PbGeO3 (lead metagermanate) (R-3, No. 148) by r²SCAN -> ΔHf -1.6 eV atom⁻¹
Sr2AcRuO6 (P21/c, No. 14) by r²SCAN -> mean Bader charge on strontium atoms 1.61 e, mean Bader charge on actinium atoms 2.21 e, mean Bader charge on ruthenium atoms 2.15 e, mean Bader charge on oxygen atoms -1.26 e
NiRuZnGe (Pmmm, No. 47) by r²SCAN -> Vzz(Ni) -3.16 ×10²¹ V/m², ηQ(Ni) 0.39, Ni quadrupolar coupling magnitude 12.4 MHz, highest NQR transition frequency for Ni 6.35 MHz, Vzz(Ru) -5.23 ×10²¹ V/m², ηQ(Ru) 0.50
Y2RhAu3Al4 (P-4m2, No. 115) by r²SCAN -> CIE L* 75, CIELAB a* 4, b* coordinate in CIELAB colour space 5, CIELAB chroma C* 6
Cr5As4 (I4/m, No. 87) by r²SCAN -> Cr 3d partial density of states at the Fermi level per eV per Cr atom 0.50, As 4s partial density of states at the Fermi level per eV per As atom 0.018, As 4p partial density of states at the Fermi level per eV per As atom 0.22
Ba2Ca3Sn4 (P21/c) by r²SCAN -> volume per atom 35 Å3/atom
LuY3O6 (C2) by r2SCAN shifted to the HSE06 gap -> long-wavelength refractive index 1.90, high-frequency dielectric constant 3.59, index of refraction at 589 nm 1.92, long-wavelength birefringence 0.001, birefringence Δn at 589 nm 0.002, constringence 46
ordered Ga0.5Al0.5Br2 (Pnna, No. 52) by r2SCAN+rVV10 -> theoretical smallest direct gap 4.24 eV